With PET-OMat-S (machine-learned potential), we obtain for Fe3CoPt4 (C2/m) (+0.5% uniaxial strain along [001]) an E_strain of 0.287 meV atom⁻¹ and a uniaxial stress (tension positive) of 1.276 GPa.